Simulation summary

Compound  Symmetry  Theory  E<sub>mix</sub> (ref. TaP and TaC, both P-6m2) [meV per atom]  VRH shear modulus G [GPa]  VRH Young's modulus [GPa]  ω<sub>max</sub>(Γ) of the simulation cell [1/cm]
Ta<sub>3</sub>CP<sub>2</sub>  R32  GGA-PBE  178.7  106.3  274.7  413.1